Crystal  Space group  System  Method  Remark  Result
sapphire (Al₂O₃)  -  Mg substituting for Al complexed with H in an interstitial position, charge +2, spin 1, about C1 symmetry, nucleus: O with 3 Al at 1.90 to 1.99 Å, with the most spin  r2SCAN on HSE06 geometries  -  quadrupole coupling eQVzz/h of ¹⁷O -10.8 MHz; net spin on the atom (in its Voronoi cell) 0.716 electrons
InGaZnO₄  P2/m  Co substituting for Ga, Ga and Zn ordered in rows, charge 0, spin 2, about Cs symmetry, nucleus: O with 1 Co at 1.98 Å and 3 In at 2.20 to 2.22 Å, 1.98 Å from the atom with the most spin  r2SCAN on HSE06 geometries  -  quadrupole coupling eQVzz/h of ¹⁷O -0.70 MHz; net spin on the atom (in its Voronoi cell) 0.123 electrons
monoclinic Ga₂O₃  -  Na substituting for Ga, charge -1, spin 1/2, on the Ga site with 6 O at a mean 2.00 Å, about C1 symmetry, nucleus: O with 2 Ga at 1.77 to 1.78 Å and 1 Na at 2.11 Å, 3.18 Å from the atom with the most spin  PBEsol on HSE06 geometries  the sign means little, as η is near 1  quadrupole coupling eQVzz/h of ¹⁷O -4.27 MHz
zircon-type ZrSiO₄  -  Si vacancy defect, charge -1, spin 1/2, about C1 symmetry, nucleus: O with 2 Zr at 1.95 to 1.96 Å, 2.52 Å from the atom with the most spin  r2SCAN on HSE06 geometries  the state is in doubt  quadrupole coupling eQVzz/h of ¹⁷O 0.45 MHz; net spin on the atom (in its Voronoi cell) 0.034 electrons
C  Fd-3m  O on C's site next to a vacancy of C, charge -2, spin 1, about Cs symmetry, nucleus: O with 2 C at 1.40 Å, part of the defect, 2.39 Å from the atom with the most spin  r2SCAN on HSE06 geometries  -  quadrupole coupling eQVzz/h of ¹⁷O -13.0 MHz; net spin on the atom (in its Voronoi cell) 0.021 electrons
ordered Hf₀.₅Zr₀.₅O₂  Pc  Mg substituting for Hf, polar orthorhombic phase, Hf and Zr in alternate (001) planes, charge -1, spin 1/2, about C1 symmetry, nucleus: O with 1 Hf at 2.06 Å and 2 Zr at 2.06 to 2.16 Å, 2.83 Å from the atom with the most spin  r2SCAN on HSE06 geometries  -  quadrupole coupling eQVzz/h of ¹⁷O -1.20 MHz; net spin on the atom (in its Voronoi cell) 0.018 electrons
low quartz (SiO₂)  -  Ir substituting for Si, charge 0, spin 3/2, about C1 symmetry, nucleus: O with 1 Si at 1.61 Å and 1 Ir at 1.84 Å, part of the defect, 1.84 Å from the atom with the most spin  r2SCAN on HSE06 geometries  -  quadrupole coupling eQVzz/h of ¹⁷O -4.70 MHz; net spin on the atom (in its Voronoi cell) 0.273 electrons
m-ZrO₂  -  C substituting for O complexed with an O vacancy defect, charge -1, spin 1/2, on the O site with 4 Zr at a mean 2.21 Å and the O site with 3 Zr at a mean 2.09 Å, about C1 symmetry, nucleus: O with 3 Zr at 2.04 to 2.16 Å, 3.79 Å from the atom with the most spin  r2SCAN on HSE06 geometries  -  quadrupole coupling eQVzz/h of ¹⁷O 0.76 MHz; net spin on the atom (in its Voronoi cell) 0.030 electrons
hafnon (HfSiO₄)  -  O vacancy defect complexed with H in an interstitial position, charge 0, spin 1/2, about Cs symmetry, nucleus: O with 1 Si at 1.62 Å and 2 Hf at 2.10 to 2.25 Å, 5.74 Å from the atom with the most spin  r2SCAN on HSE06 geometries  this charge is never the stable one  quadrupole coupling eQVzz/h of ¹⁷O -2.79 MHz; net spin on the atom (in its Voronoi cell) 0.012 electrons
monoclinic HfO₂  -  Ru in an interstitial position, charge +1, spin 1/2, about Ci symmetry, nucleus: O with 4 Hf at 2.15 to 2.28 Å, 2.67 Å from the atom with the most spin, mean of 2 alike  r2SCAN on HSE06 geometries  the sign means little, as η is near 1  quadrupole coupling eQVzz/h of ¹⁷O 1.10 MHz
rutile GeO₂  -  F substituting for O complexed with a Ge vacancy defect, charge -2, spin 1/2, about Cs symmetry, nucleus: O with 2 Ge at 1.77 to 1.78 Å, 2.79 Å from the atom with the most spin, mean of 2 alike  HSE  the sign means little, as η is near 1  quadrupole coupling eQVzz/h of ¹⁷O -6.91 MHz; field-gradient asymmetry η 0.91
anatase TiO₂  -  Fe substituting for Ti, charge +2, spin 2, about Cs symmetry, nucleus: O with 1 Fe at 1.83 Å and 2 Ti at 2.04 to 2.06 Å, 1.83 Å from the atom with the most spin, mean of 2 alike  r2SCAN on HSE06 geometries  a lower, rearranged state exists  quadrupole coupling eQVzz/h of ¹⁷O -4.78 MHz; net spin on the atom (in its Voronoi cell) 0.187 electrons
bixbyite In₂O₃  -  In vacancy defect, charge 0, spin 1/2, on the In site with 6 O at a mean 2.19 Å, about C2 symmetry, nucleus: O with 1 O at 1.31 Å and 1 In at 2.47 Å, with the most spin, mean of 2 alike  r2SCAN on HSE06 geometries  the sign means little, as η is near 1  quadrupole coupling eQVzz/h of ¹⁷O -14.1 MHz
beta-Si₃N₄  -  C substituting for Si complexed with O in an interstitial position, charge -1, spin 1/2, about C1 symmetry, nucleus: O with 1 C at 1.22 Å, part of the defect, 4.3 Å from the atom with the most spin  r2SCAN on HSE06 geometries  this charge is never the stable one  quadrupole coupling eQVzz/h of ¹⁷O 8.95 MHz; net spin on the atom (in its Voronoi cell) 0.000 electrons
rutile SnO₂  -  Ga substituting for Sn, charge +1, spin 1, about C2v symmetry, nucleus: O with 2 Sn at 2.19 Å and 1 Ga at 2.21 Å, with the most spin, mean of 2 alike  r2SCAN on HSE06 geometries  -  quadrupole coupling eQVzz/h of ¹⁷O -10.9 MHz; net spin on the atom (in its Voronoi cell) 0.787 electrons